Computed values

PBEsol on HSE06 geometries gives chromium at an interstitial site neighboring a substitutional carbon impurity in diamond cubic Si [Fd-3m, no. 227] (charge 0, spin 2, about Cs symmetry, nucleus: Cr with 1 C at 2.08 Å and 8 Si at 2.39 to 2.95 Å, part of the defect and with the most spin) a net spin on the atom (in its Voronoi cell) of 3.102 electrons.

PBEsol on HSE06 geometries gives an oxygen interstitial neighboring silicon at the hafnium position in monoclinic HfO2 [P21/c, no. 14] (charge -1, spin 1/2, about C1 symmetry, nucleus: Hf with 7 O at 2.06 to 2.20 Å, 2.14 Å from the atom with the most spin) (remark: this charge is never the stable one) a net spin on the atom (in its Voronoi cell) of 0.003 electrons.

DD-PBE0 on HSE06 geometries predicts that a vacancy of O next to a vacancy of Zr in monoclinic ZrO2 [P21/c] (charge -3, spin 1/2, on the O site with 3 Zr at a mean 2.09 Å, about C1 symmetry, nucleus: Zr with 6 O at 2.05 to 2.27 Å, 3.43 Å from the atom with the most spin) has a net spin on the atom (in its Voronoi cell) of 0.286 electrons.

DD-PBE0 on HSE06 geometries gives magnesium at the silicon position in quartz (O2Si) [P3221, no. 154] (charge -1, spin 1/2, about C1 symmetry, nucleus: Si with 4 O at 1.56 to 1.64 Å, 3.65 Å from the atom with the most spin) (remark: HSE06, which gave the structure, may spread the hole too far) a net spin on the atom (in its Voronoi cell) of 0.000 electrons.

PBEsol on HSE06 geometries predicts that fluorine at an interstitial site neighboring a carbon interstitial in 4H-CSi (4H polytype, charge -2, spin 1/2, about Cs symmetry, nucleus: Si with 4 C at 1.84 to 1.89 Å, 4.39 Å from the atom with the most spin, mean of 2 alike) has a net spin on the atom (in its Voronoi cell) of 0.016 electrons.

PBEsol on HSE06 geometries predicts that phosphorus at the silicon position neighboring phosphorus at the silicon position in β-N4Si3 [P63/m, no. 176] (charge +1, spin 1/2, about C1 symmetry, nucleus: Si with 4 N at 1.73 to 1.76 Å, 2.94 Å from the atom with the most spin) (remark: this charge is never the stable one) has a net spin on the atom (in its Voronoi cell) of 0.006 electrons.

PBEsol on HSE06 geometries gives carbon at an interstitial site in zinc blende Si0.5Ge0.5 (an ordered alloy, charge +1, spin 1/2, about C2v symmetry, nucleus: Si with 4 Ge at 2.38 to 2.40 Å, 5.39 Å from the atom with the most spin, mean of 4 alike) (remark: sensitive to the k-mesh) a net spin on the atom (in its Voronoi cell) of 0.009 electrons.

DD-PBE0 on HSE06 geometries gives an oxygen divacancy in HfO4Si [I41/amd, no. 141] (charge -1, spin 1/2, about C1 symmetry, nucleus: Si with 3 O at 1.68 to 1.70 Å, 2.75 Å from the atom with the most spin) (remark: this charge is never the stable one) a net spin on the atom (in its Voronoi cell) of 0.096 electrons.